| Formula | Space group | System | Method | Shortest C-Co interatomic distance [Å] |
|---|---|---|---|---|
| Co | Fm-3m | Mn-C pair (Mn on Co's site and interstitial C), 108-site supercell, 3.06 Å apart, sharing 3 host neighbours, C beside 6 Co | r2SCAN | 1.86 |